Calculated properties

## Cs2EuF6 (space group P-3m1)
DFT-r2SCAN results
E_VBM − E_VBM(opposite spin): 0.61 eV
conduction band edge splitting ΔEc between spin channels: 3.67 eV

## Fe3O2F4 (space group C2/m, #12)
r²SCAN+U results
E_VBM − E_VBM(opposite spin): 1.22 eV
conduction band edge splitting ΔEc between spin channels: 0.09 eV

## VCa2K3F9 (space group P-3m1, #164)
r²SCAN+U results
E_VBM − E_VBM(opposite spin): 5.28 eV
conduction band edge splitting ΔEc between spin channels: 0.10 eV

## Li4GdBiO6 (space group C2)
DFT-r2SCAN results
E_VBM − E_VBM(opposite spin): 0.16 eV
conduction band edge splitting ΔEc between spin channels: 0.04 eV

## BaCaMoF7 (space group P21/c)
r²SCAN+U results
E_VBM − E_VBM(opposite spin): 2.50 eV
conduction band edge splitting ΔEc between spin channels: 0.00 eV

## CoBa2F6 (space group Cmce, #64)
r²SCAN+U results
E_VBM − E_VBM(opposite spin): 0.59 eV
conduction band edge splitting ΔEc between spin channels: 1.05 eV

## UIn2NaBr6 (space group R3, #146)
r²SCAN+U results
E_VBM − E_VBM(opposite spin): 1.47 eV
conduction band edge splitting ΔEc between spin channels: 0.11 eV

## TlVS2O8 (space group R-3, #148)
r²SCAN+U results
E_VBM − E_VBM(opposite spin): 1.12 eV
conduction band edge splitting ΔEc between spin channels: 1.30 eV

## UK2BrCl6 (space group P1, #1)
r²SCAN+U results
E_VBM − E_VBM(opposite spin): 0.02 eV
conduction band edge splitting ΔEc between spin channels: 0.51 eV

## Mn5Fe4O12 (space group P-1)
r²SCAN+U results
E_VBM − E_VBM(opposite spin): 0.85 eV
conduction band edge splitting ΔEc between spin channels: 1.91 eV

## caesium tetrachlorocuprate (space group Pnma, #62)
r²SCAN+U+rVV10 results
E_VBM − E_VBM(opposite spin): 0.05 eV
conduction band edge splitting ΔEc between spin channels: 0.06 eV

## Li3Ni5OF11 (space group P1)
r²SCAN+U results
E_VBM − E_VBM(opposite spin): 0.09 eV
conduction band edge splitting ΔEc between spin channels: 0.19 eV

## Ta2Mg2CuO8 (space group C2/c, #15)
r²SCAN+U results
E_VBM − E_VBM(opposite spin): 0.21 eV
conduction band edge splitting ΔEc between spin channels: 2.38 eV

## CrCl3·6H2O (space group C2/c, #15)
r²SCAN+U+rVV10 results
E_VBM − E_VBM(opposite spin): 0.56 eV
conduction band edge splitting ΔEc between spin channels: 0.85 eV

## Ba2CdNpS5 (space group Cmc21)
r²SCAN+rVV10 results
E_VBM − E_VBM(opposite spin): 0.34 eV
conduction band edge splitting ΔEc between spin channels: 0.79 eV

## Sr4Th3PuN8 (space group R-3m)
DFT-r2SCAN results
E_VBM − E_VBM(opposite spin): 0.50 eV
conduction band edge splitting ΔEc between spin channels: 0.06 eV